Computed values

Compound  Symmetry  Theory  Density of states N(E) averaged over approximately E_F ± 0.2 eV [states/eV per atom]  Mean carrier speed at the Fermi energy [10⁵ m/s]  Directionally averaged bare plasma frequency [eV]  Direction-averaged resistivity scaling figure of merit (ρ_0λ) [10⁻¹⁶ Ω m²]
fcc calcium  Fm-3m  r2SCAN  1.143  4.452  4.652  12.65